Calculated properties

trigonal TiSSe (P-3m1, No. 164) was studied in rVV10, where its lowest optical phonon at the zone centre (negative if imaginary) equals 30.21 cm⁻¹.

Within DFT-PBEsol, tetragonal SrCa2LaNi (P4/mmm, No. 123) ((100) plane strained biaxially by -2.25%, remaining dimensions unchanged) is found to have a lowest optical phonon at the zone centre (negative if imaginary) of 53.23 cm⁻¹.

Within GAM, tetragonal K2AgOBr (P4/mmm, No. 123) (at the lattice parameters of K2NaOBr) is found to have a lowest optical phonon at the zone centre (negative if imaginary) of 50.96 cm⁻¹.

Within PET-OMAD-S (machine-learned potential), In3Al3Sb5As (P3m1) is found to have a lowest optical phonon at the zone centre (negative if imaginary) of 24.30 cm⁻¹, a mean lattice thermal conductivity at 300 K of 6.929 W/(m K), a lattice thermal conductivity across the c axis at 300 K of 8.062 W/(m K), a lattice thermal conductivity along the c axis at 300 K of 4.662 W/(m K) and a mean lattice thermal conductivity at 300 K with a single isotope of each element of 6.978 W/(m K).

SrAgI2Br (C2) was studied in hybrid DFT (HSE06), where its lowest optical phonon at the zone centre (negative if imaginary) equals 19.09 cm⁻¹.

Within hybrid DFT (HSE06), AuSnSb2 (Cmmm) (at 2 GPa) is found to have a lowest optical phonon at the zone centre (negative if imaginary) of 59.24 cm⁻¹.

Within DFT-PBEsol, triclinic La3AuS6 (P-1, No. 2) ((001) biaxial strain, ε = -2.4%) is found to have a lowest optical phonon at the zone centre (negative if imaginary) of 29.20 cm⁻¹.

Within PET-OMAD-S (machine-learned potential), tetragonal Co4Ni4AsP3 (I4mm, No. 107) (at a pressure of 10 GPa) is found to have a lowest optical phonon at the zone centre (negative if imaginary) of 79.34 cm⁻¹.

Within EAM (force field), cubic Co7Au (Fm-3m, No. 225) is found to have a lowest optical phonon at the zone centre (negative if imaginary) of 88.52 cm⁻¹.

Ge3Si2C (P3m1) was studied in DFT-PBEsol, where its lowest optical phonon at the zone centre (negative if imaginary) equals 68.55 cm⁻¹.

Within MACE-MPA-0+D3(BJ) (machine-learned potential), orthorhombic Ga3AlAs2Sb2 (Pmm2, No. 25) ((100) plane strained biaxially by +1.6%, remaining dimensions unchanged) is found to have a lowest optical phonon at the zone centre (negative if imaginary) of 53.21 cm⁻¹.

Within DFT-PBEsol, monoclinic RhCuTe4 (P2/m, No. 10) (at a pressure of 2 GPa) is found to have a lowest optical phonon at the zone centre (negative if imaginary) of 70.88 cm⁻¹.

Within MEAM (force field), orthorhombic MnCo (Pmma, No. 51) (at a pressure of 8 GPa) is found to have a lowest optical phonon at the zone centre (negative if imaginary) of 133.6 cm⁻¹.

Within hybrid DFT (HSE06), cubic La3AlC (Pm-3m, No. 221) is found to have a lowest optical phonon at the zone centre (negative if imaginary) of -305.8 cm⁻¹.

cubic LiCuS (F-43m, No. 216) was studied in SG4, where its lowest optical phonon at the zone centre (negative if imaginary) equals 173.7 cm⁻¹ and its birefringence (extraordinary less ordinary index) equals 0.000.

Within DFT-PBEsol, rhombohedral KRuF6 (R-3, No. 148) is found to have a lowest optical phonon at the zone centre (negative if imaginary) of 32.68 cm⁻¹.